Computed values

Zr4O4TeS3 in I4mm, #107 was studied in MACE-MPA-0+D3(BJ) (machine-learned potential) (remark: doubtful: the cell and its end members may not have kept one structure), where its energy of mixing from ZrOTe and ZrOS in the P4/nmm structure equals 78.41 meV/atom.